Calculated properties

| formula | symmetry | case | method | remark | result |
|---|---|---|---|---|---|
| Ge | Fd-3m, #227 | undissociated 60° dislocation, Burgers vector 1/2⟨110⟩, line along ⟨110⟩, glide plane (111), core structure: shuffle set, reconstructed, split or spread over 6 Å, dipole array with cores 18 Å apart | r2SCAN meta-GGA | this method missed its lab check; the cell has little or no gap, so it may not be converged; a split core, whose energy depends on the cell; depends a little on where the elastic correction puts the line; the structures' cores lie at unlike spacings | relative core energy ΔE<sub>core</sub> (vs the r2SCAN ground-state core) 0.047 eV/Å |
| Ta 3-atom cluster on the bare (001) face of tetragonal W<sub>2</sub>N (β-Mo<sub>2</sub>N-type) | - | lowest-energy geometry found, no chemical reaction with the support | GGA-PBEsol | the same calculation in r2SCAN+rVV10 missed its lab check; rests on an intact structure that is metastable against reacting with the surface; the surface is metastable, as it has a lower form | energy per atom to break the cluster up completely into isolated adatoms on the surface 0.49 eV; binding energy of one atom to the rest of the adsorbed cluster, relative to an isolated adatom (positive if bound) 0.97 eV; formation energy per atom with respect to bulk metal 1.11 eV; binding energy per atom relative to free atoms (positive = bound) 7.82 eV |